{"formula": "In₂S₂Se", "case": "V_S⁰ in a sheet, 35-site supercell", "xc": "DFT-HSE06", "calculated largest energy gap near the Fermi level [eV]": 1.393, "calculated HOMO-LUMO gap [eV]": 0.000}
{"formula": "YCuIn", "sg": "P-62m", "xc": "mBEEF", "density of states within about 0.4 eV of the Fermi energy [states/eV per atom]": 0.483}
{"formula": "orthorhombic YAu intermetallic", "sg": "Cmcm, no. 63", "case": "(100) surface, film thickness 7.4 Å", "xc": "DFT-PBEsol", "density of states within about 0.2 eV of the Fermi energy [states/eV per atom]": 1.017}
{"formula": "rhombohedral Hf₂CSn", "sg": "R3m, no. 160", "case": "(112̄0) surface, film thickness 4.9 Å", "xc": "HSEsol", "density of states within about 0.2 eV of the Fermi energy [states/eV per atom]": 0.454}
{"formula": "Ca2Ru2O7", "sg": "Imma", "xc": "BEEF-vdW", "remark": "doubtful", "density of states within about 0.4 eV of the Fermi energy [states/eV per atom]": 0.414, "spin polarization near EF [%]": 12.79, "largest on-site spin moment [μB]": 1.484}
{"formula": "Ti2SiAs3", "sg": "P-4m2", "xc": "rev-vdW-DF2", "density of states within about 0.4 eV of the Fermi energy [states/eV per atom]": 0.342}
{"formula": "Rb2Li2STe", "sg": "P4mm", "xc": "DFT-r2SCAN", "elastic stiffness constant C44 [GPa]": 9.40, "Poisson's ratio (Voigt–Reuss–Hill average)": 0.261, "longitudinal wave velocity of the polycrystalline aggregate [km/s]": 3.433, "polycrystalline shear wave velocity [km/s]": 1.952, "Debye temperature (elastic) [K]": 212.6}
{"formula": "Ti5Cu", "sg": "Cmmm", "xc": "DFT-r2SCAN", "ΔEf [eV atom⁻¹]": 0.04}